Computed values

* NiTl2F6 (P-3m1): PET-MAD-S 1.6 (machine-learned potential) lowest optical phonon at the zone centre (negative if imaginary) 50.56 cm⁻¹
* Heusler VFe2Al, +1% (001) biaxial strain, out-of-plane dimension fixed: PET-OMat-S (machine-learned potential) lowest optical phonon at the zone centre (negative if imaginary) 222.4 cm⁻¹
* HfZr2NbS8 (C222): MACE-MPA-0 (machine-learned potential) lowest optical phonon at the zone centre (negative if imaginary) -74.46 cm⁻¹
* Pt2Cu7 (Immm): r²SCAN lowest optical phonon at the zone centre (negative if imaginary) 43.29 cm⁻¹
* La3Ni2S6 (I4/mmm): GGA-PBEsol lowest optical phonon at the zone centre (negative if imaginary) 50.00 cm⁻¹
* C28H14Cl2N4 (P-1), (001)-plane biaxial strain: +2.25%: r²SCAN+D3(BJ) lowest optical phonon at the zone centre (negative if imaginary) 39.15 cm⁻¹
* TiMoMgC (P63mc): GGA-PBEsol lowest optical phonon at the zone centre (negative if imaginary) 57.16 cm⁻¹
* NbAgCu4 (F-43m): GGA-PBEsol lowest optical phonon at the zone centre (negative if imaginary) 102.7 cm⁻¹
* HgCd4S3Se2 (Imm2): Stillinger-Weber (force field) lowest optical phonon at the zone centre (negative if imaginary) 53.19 cm⁻¹
* LiGaC4N4 (P-43m): HSE lowest optical phonon at the zone centre (negative if imaginary) 59.75 cm⁻¹
* Rh3MnAs4 (Pm): MACE-MPA-0 (machine-learned potential) lowest optical phonon at the zone centre (negative if imaginary) 74.46 cm⁻¹
* SiH3Br (Cmc21): PBEsol+D3(BJ) lowest optical phonon at the zone centre (negative if imaginary) 46.49 cm⁻¹
* CS2 (Pnma): HSE06+D3 lowest optical phonon at the zone centre (negative if imaginary) 22.94 cm⁻¹
* Ni2SnBi (P3m1): SevenNet-l3i5 (machine-learned potential) lowest optical phonon at the zone centre (negative if imaginary) 34.21 cm⁻¹
* Ti2N2S (Cmc21), +2% [001] uniaxial strain: GGA-PBEsol lowest optical phonon at the zone centre (negative if imaginary) 62.65 cm⁻¹, mean electronic relative permittivity 7.984, long-wavelength refractive index (mean over directions) 2.826
* C4H11NO2Te (Pmn21), at 6 GPa: r²SCAN+D3(BJ) lowest optical phonon at the zone centre (negative if imaginary) 69.74 cm⁻¹
* YWAs3 (P21/m): GGA-PBEsol lowest optical phonon at the zone centre (negative if imaginary) 34.27 cm⁻¹
* rhombohedral Lu6MoO12 (R-3): PBEsol0 lowest optical phonon at the zone centre (negative if imaginary) 82.52 cm⁻¹
* VWMn4 (P-3m1): GGA-PBEsol lowest optical phonon at the zone centre (negative if imaginary) 104.6 cm⁻¹
* Hg2Zn5S7 (R3m): GGA-PBEsol lowest optical phonon at the zone centre (negative if imaginary) 19.56 cm⁻¹
* Ca2Mo2NO5 (P4/mmm): GGA-PBEsol lowest optical phonon at the zone centre (negative if imaginary) -84.34 cm⁻¹
* Sn3Ge3C2 (R3m): PET-MAD-S 1.6 (machine-learned potential) lowest optical phonon at the zone centre (negative if imaginary) -25.70 cm⁻¹
* KLaO2 (P63/mmc): SevenNet-l3i5 (machine-learned potential) lowest optical phonon at the zone centre (negative if imaginary) 35.07 cm⁻¹
* ScPt5As (P4/mmm): MACE-MPA-0 (machine-learned potential) lowest optical phonon at the zone centre (negative if imaginary) 74.67 cm⁻¹
* BaSrIrZn6 (P3m1): r²SCAN lowest optical phonon at the zone centre (negative if imaginary) 43.80 cm⁻¹
* NaIn3P2Te2 (P-4m2): SevenNet-l3i5 (machine-learned potential) lowest optical phonon at the zone centre (negative if imaginary) 32.79 cm⁻¹
* orthorhombic CaTiO3 (Pnma): GGA-PBEsol lowest optical phonon at the zone centre (negative if imaginary) 53.78 cm⁻¹, mean electronic relative permittivity 6.335, long-wavelength refractive index (mean over directions) 2.517; vs experimental value: electronic permittivity = 6 (square of refractive index), refractive index = 2.34 (perovskite, at 589 nm)
* Ta3Cr3C2N4 (P3m1): MACE-MPA-0 (machine-learned potential) lowest optical phonon at the zone centre (negative if imaginary) -92.04 cm⁻¹
* Sr2CoPt3Si4 (P-4m2): GGA-PBEsol lowest optical phonon at the zone centre (negative if imaginary) 71.93 cm⁻¹
* UCo5Si3 (P4/mmm): GGA-PBEsol lowest optical phonon at the zone centre (negative if imaginary) 102.7 cm⁻¹
* CsRbPtC2 (P3m1): MACE-MPA-0 (machine-learned potential) lowest optical phonon at the zone centre (negative if imaginary) 31.06 cm⁻¹
* C4Cl3CoO4Ge (R3), under an applied pressure of 0.5 GPa: HSE06+D3(BJ) lowest optical phonon at the zone centre (negative if imaginary) 59.30 cm⁻¹